DFT-r2SCAN run on ordered Zr₀.₅Ti₀.₅O₂ (#11), at 3 GPa (remark: doubtful: the cell's symmetry or starting geometry may have kept it from a lower structure) finished: directionally averaged hole effective mass (harmonic mean) = 2.606 m_0
DFT-PBEsol run on PbZn4SeTe4 (R3m) finished: directionally averaged hole effective mass (harmonic mean) = 0.318 m_0
DFT-PBE run on V₃GeTe₅Se (#42), sheared by +1.5% between the [010] and [001] axes finished: directionally averaged hole effective mass (harmonic mean) = 2.308 m_0, energy difference ΔE with respect to the unstrained lattice = 1.097 meV per atom, shear stress = 1.121 GPa
rVV10 run on ordered Hf₀.₂₅Zr₀.₇₅O₂ (#121), at 3 GPa (remark: doubtful) finished: directionally averaged hole effective mass (harmonic mean) = 1.237 m_0
DFT-PBEsol run on Ba₂HfPbO₆ (#123) (remark: doubtful) finished: directionally averaged hole effective mass (harmonic mean) = 0.820 m_0
DFT-PBE run on SnGeSb₄Te₈, freestanding sheet, uniaxially strained by -1% along a shortest lattice vector finished: directionally averaged hole effective mass (harmonic mean) = 0.402 m_0, energy difference ΔE with respect to the unstrained lattice = 0.678 meV per atom, in-plane uniaxial stress (+ tensile, − compressive) = -0.799 N/m
DFT-r2SCAN run on Li₂TiWO₆ (#83) (remark: doubtful) finished: directionally averaged hole effective mass (harmonic mean) = 1.776 m_0
GLLB-SC run on ordered Ge₀.₂₅Si₀.₇₅O₂ (#5), -1% equibiaxial strain in (001) finished: directionally averaged hole effective mass (harmonic mean) = 2.760 m_0
DFT-PBEsol run on RbPF₆ (rubidium hexafluorophosphate) (#148) (remark: doubtful: two programs disagree under PBEsol) finished: directionally averaged hole effective mass (harmonic mean) = 6.118 m_0
vdW-DF run on CdZrCSe (#156) (remark: doubtful) finished: directionally averaged hole effective mass (harmonic mean) = 0.849 m_0
BLYP run on RbNaPb2Cl6 (P4/mmm), at 6 GPa finished: directionally averaged hole effective mass (harmonic mean) = 0.540 m_0
DFT (LDA) run on ZrSiO₄ (zirconium silicate) (#216) (remark: doubtful) finished: directionally averaged hole effective mass (harmonic mean) = 1.840 m_0
WC run on niningerite (magnesium sulfide), +2% biaxial strain parallel to (001), zero out-of-plane strain finished: directionally averaged hole effective mass (harmonic mean) = 0.485 m_0
revPBE run on PbMgSeTe (#160) finished: directionally averaged hole effective mass (harmonic mean) = 0.292 m_0
DFT (LDA) run on CdMnSe₂ (#6), +3% equibiaxial strain in (100) (remark: doubtful) finished: directionally averaged hole effective mass (harmonic mean) = 0.347 m_0
PBE+D3(BJ) run on As₂Te₃ (arsenic telluride) (#12), +1.6% [100] uniaxial strain, lateral dimensions fixed (remark: doubtful: the gap is so narrow that the bands may be inverted) finished: directionally averaged hole effective mass (harmonic mean) = 0.117 m_0 [experiment: unstrained As2Te3 (C2/m): hole mass 0.5 m_e]
DFT-r2SCAN run on CuScF4 (R-3m) (remark: doubtful) finished: directionally averaged hole effective mass (harmonic mean) = 5.449 m_0
DFT-PBEsol run on AlCdInO₄ (#160), at 7.5 GPa finished: directionally averaged hole effective mass (harmonic mean) = 2.366 m_0
DFT (LDA) run on Si₂CO₆ (#5), -1.5% equibiaxial strain in (001) finished: directionally averaged hole effective mass (harmonic mean) = 2.886 m_0, energy difference ΔE with respect to the unstrained lattice = 2.661 meV per atom, average in-plane stress (tensile positive) = -2.517 GPa
DFT-PBEsol run on Ca₂BiTaO₆ (#25) (remark: doubtful) finished: directionally averaged hole effective mass (harmonic mean) = 1.220 m_0
mBJ run on Sc₂Al₃B₃N₈ (#6), at 8 GPa finished: directionally averaged hole effective mass (harmonic mean) = 1.398 m_0
DFT-PBEsol run on MgZn₃S₃Se (#160), under uniaxial strain of +1% in the [11̄00] direction finished: directionally averaged hole effective mass (harmonic mean) = 0.382 m_0, energy difference ΔE with respect to the unstrained lattice = 0.456 meV per atom, uniaxial stress σ (positive in tension) = 0.791 GPa
GLLB-SC run on CdZn3S3Se (Pm) finished: directionally averaged hole effective mass (harmonic mean) = 0.459 m_0
DFT-r2SCAN run on ordered Na₀.₇₅Li₀.₂₅I (#215) finished: directionally averaged hole effective mass (harmonic mean) = 1.374 m_0
PBEsol+D3(BJ) run on MgCd₂ZnO₄ (#6) finished: directionally averaged hole effective mass (harmonic mean) = 0.325 m_0
DFT (LDA) run on Sr₂ScNbO₆ (#38) (remark: doubtful) finished: directionally averaged hole effective mass (harmonic mean) = 1.536 m_0
DFT-PBEsol run on MgAl2ZrO6 (Imm2) finished: directionally averaged hole effective mass (harmonic mean) = 1.253 m_0
PBE+U run on SrPbTi₂O₆ (#44), +3% [001] uniaxial strain, lateral dimensions fixed finished: directionally averaged hole effective mass (harmonic mean) = 1.207 m_0
DFT (LDA) run on BiSbSe3 (C2) (remark: doubtful) finished: directionally averaged hole effective mass (harmonic mean) = 0.503 m_0
DFT-PBE run on Ag₂TaNbO₆ (#148) (remark: doubtful) finished: directionally averaged hole effective mass (harmonic mean) = 1.712 m_0
GLLB-SC run on ZnSiN₂ (zinc silicon nitride) (#166), sheared by +5.4% between the [0001] and [112̄0] axes finished: directionally averaged hole effective mass (harmonic mean) = 0.733 m_0
DFT-PBE run on PbCdS₂ (#166) finished: directionally averaged hole effective mass (harmonic mean) = 0.512 m_0